First-principles data

crystal	space group	system	functional	result
Y<sub>2</sub>Re<sub>2</sub>O<sub>7</sub>	Fd-3m, no. 227	-	r²SCAN	density 8.17 g cm⁻³; formation energy ΔE<sub>cp</sub> relative to the most competing phases 60 meV per atom; atomisation energy per atom 6.56 eV/atom
Fe2SnGe	P21212	-	r²SCAN	density 6.79 g cm⁻³; formation energy ΔE<sub>cp</sub> relative to the most competing phases 117 meV per atom; atomisation energy per atom 4.05 eV/atom; total DOS at the Fermi energy 0.36 per eV per atom
La<sub>3</sub>B<sub>2</sub>	P4/mbm, no. 127	-	r²SCAN	density 5.94 g cm⁻³; atomisation energy per atom 5.14 eV/atom; total DOS at the Fermi energy 0.52 per eV per atom
Li3WO4(OH)	Cc	-	r²SCAN	density 5.29 g cm⁻³; formation energy ΔE<sub>cp</sub> relative to the most competing phases 29 meV per atom; atomisation energy per atom 5.10 eV/atom
CaSiO<sub>2</sub>	P2<sub>1</sub>, no. 4	-	r²SCAN	density 2.82 g cm⁻³; formation energy ΔE<sub>cp</sub> relative to the most competing phases 101 meV per atom; atomisation energy per atom 5.92 eV/atom; total DOS at the Fermi energy 0.02 per eV per atom
Ge<sub>2</sub>SiP<sub>4</sub>	Pbam, no. 55	-	r2SCAN+rVV10	density 3.22 g cm⁻³; formation energy ΔE<sub>cp</sub> relative to the most competing phases 27 meV per atom; atomisation energy per atom 3.93 eV/atom
SrInO<sub>2</sub>(NO<sub>2</sub>)	P1, no. 1	-	r²SCAN	density 4.16 g cm⁻³; formation energy ΔE<sub>cp</sub> relative to the most competing phases 187 meV per atom; atomisation energy per atom 4.46 eV/atom
K<sub>4</sub>CuSb<sub>3</sub>	P2<sub>1</sub>, no. 4	-	r²SCAN	density 3.29 g cm⁻³; formation energy ΔE<sub>cp</sub> relative to the most competing phases 46 meV per atom; atomisation energy per atom 2.33 eV/atom
Ir<sub>3</sub>V<sub>2</sub>O<sub>10</sub>	P4<sub>2</sub>/mnm, no. 136	-	r²SCAN	density 9.03 g cm⁻³; formation energy ΔE<sub>cp</sub> relative to the most competing phases 26 meV per atom; atomisation energy per atom 5.55 eV/atom
Y2Si	Pnma	no spin	r²SCAN	density 4.50 g cm⁻³; atomisation energy per atom 4.90 eV/atom; total DOS at the Fermi energy 0.867 per eV per atom
Fe<sub>2</sub>Sc<sub>2</sub>Sb<sub>2</sub>O<sub>9</sub>	Pbam, no. 55	-	r2SCAN+U+rVV10	density 4.59 g cm⁻³
NiWSiO<sub>6</sub>	P1, no. 1	-	r2SCAN+U	density 5.79 g cm⁻³; formation energy ΔE<sub>cp</sub> relative to the most competing phases 41 meV per atom
MoBe<sub>2</sub>C<sub>2</sub>	P6<sub>3</sub>/mmc, no. 194	-	r²SCAN	density 5.68 g cm⁻³; formation energy ΔE<sub>cp</sub> relative to the most competing phases 4 meV per atom; atomisation energy per atom 5.93 eV/atom
Cu<sub>2</sub>Ni<sub>3</sub>O<sub>5</sub>	C2/m, no. 12	-	r2SCAN+U	density 6.77 g cm⁻³; formation energy ΔE<sub>cp</sub> relative to the most competing phases 54 meV per atom
Au<sub>2</sub>SbI	I4<sub>1</sub>/amd, no. 141	-	r2SCAN+rVV10	density 9.15 g cm⁻³; formation energy ΔE<sub>cp</sub> relative to the most competing phases 117 meV per atom; atomisation energy per atom 2.99 eV/atom
Co<sub>2</sub>Rh<sub>4</sub>Be<sub>3</sub>Al<sub>2</sub>	I4/mmm, no. 139	-	GGA-PBEsol	density 8.23 g cm⁻³; formation energy ΔE<sub>cp</sub> relative to the most competing phases 47 meV per atom; total DOS at the Fermi energy 0.55 per eV per atom
ZrMo<sub>2</sub>O<sub>5</sub>	Pmmn, no. 59	-	r²SCAN	density 6.51 g cm⁻³; formation energy ΔE<sub>cp</sub> relative to the most competing phases 206 meV per atom; atomisation energy per atom 6.28 eV/atom; total DOS at the Fermi energy 0.05 per eV per atom
AuAl5Si4	Pmm2	-	r²SCAN	density 4.00 g cm⁻³; formation energy ΔE<sub>cp</sub> relative to the most competing phases 52 meV per atom; atomisation energy per atom 4.10 eV/atom; total DOS at the Fermi energy 0.20 per eV per atom
Rh<sub>4</sub>Ga<sub>2</sub>P	P4/mmm, no. 123	-	r²SCAN	density 9.98 g cm⁻³; formation energy ΔE<sub>cp</sub> relative to the most competing phases 128 meV per atom; atomisation energy per atom 5.05 eV/atom; total DOS at the Fermi energy 0.26 per eV per atom
Zn<sub>2</sub>HfO<sub>4</sub>	Pc, no. 7	-	r²SCAN	density 7.69 g cm⁻³; formation energy ΔE<sub>cp</sub> relative to the most competing phases 41 meV per atom; atomisation energy per atom 5.48 eV/atom
Sb<sub>2</sub>SiTe<sub>5</sub>	P-1, no. 2	-	r2SCAN+rVV10	density 5.63 g cm⁻³; formation energy ΔE<sub>cp</sub> relative to the most competing phases 117 meV per atom; atomisation energy per atom 2.87 eV/atom
Pt<sub>4</sub>CuSb<sub>3</sub>	P6/mmm, no. 191	-	r2SCAN+rVV10	density 12.45 g cm⁻³; formation energy ΔE<sub>cp</sub> relative to the most competing phases 338 meV per atom; atomisation energy per atom 4.66 eV/atom; total DOS at the Fermi energy 0.57 per eV per atom
ScAs<sub>3</sub>Se<sub>6</sub>	P-1, no. 2	-	r2SCAN+rVV10	density 5.06 g cm⁻³; formation energy ΔE<sub>cp</sub> relative to the most competing phases 14 meV per atom
Zn<sub>3</sub>Ge<sub>3</sub>N<sub>4</sub>	P2, no. 3	-	r²SCAN	density 5.97 g cm⁻³; atomisation energy per atom 3.72 eV/atom; total DOS at the Fermi energy 0.041 per eV per atom